First-principles data

Formula; Symmetry; Method; Mean atomic volume [A^3/atom]
Ga2AlNSb2; I-4m2; HSE06; 20.6